NdB3C3 (Pm-3n, #223) was studied in r²SCAN, where its ρ equals 6.08 g/cc and its energy above the lowest-energy combination of other phases equals 328 meV per atom.

Within r2SCAN+rVV10, a BiPt2P7F24(10-10) slab (R3m, #160) is found to have a surface energy per unit area of 0.11 J/m^2.